Simulation summary

1. VSbO4 (I41md), (101) surface, ending in half a plane of O over Sb, from the bulk band edges: r2SCAN VBM depth below vacuum 4.04 eV
2. Zr<sub>1.25</sub>Ti<sub>3.75</sub>Ge<sub>3</sub> (P6<sub>3</sub>/mcm, no. 193), random alloy: r2SCAN volume 17.0 Å³ per atom
3. LuYO3 (C2), (21-1) surface, ending in 3 O over 6 O, from the bulk band edges: HSE06 conduction band minimum below the vacuum level 1.34 eV
4. magnesium sesquicarbide (C2/m, no. 12), (010) surface, outermost layer Mg<sub>2</sub>C<sub>3</sub>, subsurface Mg<sub>2</sub>C<sub>3</sub>, from the bulk band edges: r2SCAN VBM depth below vacuum 4.20 eV
5. Cu2HgGeSe2S2 (C2), Sb on Ge's site: r2SCAN with HSE06 band edges (1+/0) level relative to the valence band maximum 0.75 eV, (1+/0) level's depth below the conduction band minimum 0.01 eV
6. Bi<sub>2</sub>Si<sub>3</sub>O<sub>9</sub> (P6<sub>3</sub>/m, no. 176), Sn at the Bi position, in the growth that favours it most: r2SCAN with HSE06 band edges energy of defect formation with the Fermi level at the gap centre 1.49 eV
7. β-beryllium oxide, H at an interstitial site: HSE06 (1+/1−) level relative to the valence band maximum 5.53 eV, (1+/1−) level's depth below the conduction band minimum 3.61 eV
8. CrZr3Se8 (R-3m): r2SCAN+rVV10 net moment μ<sub>net</sub> of the free-standing layer 2.73 μB per formula unit, monolayer thickness t (top to bottom atomic plane) 3.26 Å, bulk interlayer spacing 6.27 Å, closest atomic contact between neighboring layers 3.73 Å